Calculated properties

La2Zr2O5S2 (#139), at 300 K / r2SCAN / frequency below which heat is carried (50%) 62 cm-1 / frequency below which heat is carried (90%) 226 cm-1
Bi2Ge2Te5 (#160), at 300 K / r²SCAN+rVV10 / frequency below which heat is carried (50%) 35 cm-1 / frequency below which heat is carried (90%) 79 cm-1
Ba2Cu7(AsO4)6 (P-1), at 600 K / r2SCAN / frequency below which heat is carried (50%) 38 cm-1 / frequency below which heat is carried (90%) 160 cm-1
CaBiO3 (#146), at 300 K / r2SCAN / frequency below which heat is carried (50%) 42 cm-1 / frequency below which heat is carried (90%) 134 cm-1
SrScO(AsO4) (#15), at 600 K / r2SCAN / frequency below which heat is carried (50%) 90 cm-1 / frequency below which heat is carried (90%) 593 cm-1
YAgTeSe (Cmm2), at 300 K / r²SCAN+rVV10 / frequency below which heat is carried (50%) 26 cm-1 / frequency below which heat is carried (90%) 147 cm-1
MnTiVSe4 (#8), at 600 K / r2SCAN / frequency below which heat is carried (50%) 53 cm-1 / frequency below which heat is carried (90%) 124 cm-1
Y2NBr2Cl (#12), at 300 K / r²SCAN+rVV10 / frequency below which heat is carried (50%) 49 cm-1 / frequency below which heat is carried (90%) 145 cm-1
SrMg2V2O8 (#110), at 600 K / r2SCAN / frequency below which heat is carried (50%) 54 cm-1 / frequency below which heat is carried (90%) 329 cm-1
Ag2Ga2Se3S (#5), at 300 K / r2SCAN / frequency below which heat is carried (50%) 34 cm-1 / frequency below which heat is carried (90%) 132 cm-1
ordered Ba3Sb0.5P1.5 (#11), at 600 K / r²SCAN+rVV10 / frequency below which heat is carried (50%) 27 cm-1 / frequency below which heat is carried (90%) 75 cm-1
Sr2Cu2HfS5 (C2/m), at 300 K / r2SCAN / frequency below which heat is carried (50%) 46 cm-1 / frequency below which heat is carried (90%) 112 cm-1
BaSrMnS3 (#62), at 300 K / r²SCAN+rVV10 / frequency below which heat is carried (50%) 43 cm-1 / frequency below which heat is carried (90%) 112 cm-1
LaFeN2 (#152), at 300 K / r2SCAN / frequency below which heat is carried (50%) 54 cm-1 / frequency below which heat is carried (90%) 104 cm-1
Fe2InSnO6 (#1), at 300 K / r²SCAN+U / frequency below which heat is carried (50%) 61 cm-1 / frequency below which heat is carried (90%) 156 cm-1
LaOS (#64), at 600 K / r2SCAN / frequency below which heat is carried (50%) 61 cm-1 / frequency below which heat is carried (90%) 303 cm-1
monoclinic Y2MoO6, at 300 K / r2SCAN / frequency below which heat is carried (50%) 62 cm-1 / frequency below which heat is carried (90%) 204 cm-1
Li2CuO2 (lithium cuprate) (#71), at 300 K / r2SCAN / frequency below which heat is carried (50%) 106 cm-1 / frequency below which heat is carried (90%) 267 cm-1
Pt3CrO8 (P63mc), at 600 K / r2SCAN / frequency below which heat is carried (50%) 69 cm-1 / frequency below which heat is carried (90%) 181 cm-1
aeschynite-type YCrWO6, at 300 K / r²SCAN+U / frequency below which heat is carried (50%) 67 cm-1 / frequency below which heat is carried (90%) 136 cm-1
Cs3Mo2Br9 (#194), at 300 K / r²SCAN+U+rVV10 / frequency below which heat is carried (50%) 23 cm-1 / frequency below which heat is carried (90%) 59 cm-1
Er2O2(CN2) (#164), at 300 K / r2SCAN / frequency below which heat is carried (50%) 75 cm-1 / frequency below which heat is carried (90%) 168 cm-1
Ba3AgBiO6 (#167), at 300 K / r2SCAN / frequency below which heat is carried (50%) 37 cm-1 / frequency below which heat is carried (90%) 179 cm-1
MnGeSe3 (#11), at 300 K / r²SCAN+rVV10 / frequency below which heat is carried (50%) 45 cm-1 / frequency below which heat is carried (90%) 95 cm-1